Calculated properties

Q: What does WC give for rutile VO2 (P4_2/mnm)?
A: The density of states within about 0.4 eV of the Fermi level is 0.505 states/eV per atom, the spin polarisation near the Fermi level is 81.51 % and the largest spin moment on one atom is 0.812 μB.

Q: What does DFT-r2SCAN give for La8Pt4Pd12Al15Ni (I-4m2)?
A: The density of states within about 0.4 eV of the Fermi level is 0.677 states/eV per atom.

Task: estimate the r²SCAN+SOC result for Ca substituting for Y (Ca_Y) (14-fold site) in Y6AuAg5 (P2/m) (1 in every 12 substituted).
Answer: density of states within about 0.4 eV of the Fermi level 0.644 states/eV per atom

Q: What does GAM give for a neutral vacancy on the Ge sublattice (V_Ge) (site 2 of 2) in Si2CGe (Pmc2_1) (supercell of 32 atoms)?
A: The density of states within about 0.4 eV of the Fermi level is 0.111 states/eV per atom.

Q: What does DFT-HSE06 give for CoPd2Sb8 (P-1)?
A: The density of states within about 0.4 eV of the Fermi level is 0.335 states/eV per atom.

Task: estimate the DFT-r2SCAN result for a neutral vacancy on the Bi sublattice (V_Bi) (site 3 of 3) in Sr4Sn2Bi5 (P-1) (supercell of 33 atoms).
Answer: density of states within about 0.4 eV of the Fermi level 0.404 states/eV per atom

Task: estimate the DFT-HSE06 result for BaMg2Au (R3m).
Answer: density of states within about 0.4 eV of the Fermi level 0.605 states/eV per atom

Q: What does HSEsol give for YbCu4Al8 (Immm)?
A: The density of states within about 0.4 eV of the Fermi level is 0.195 states/eV per atom.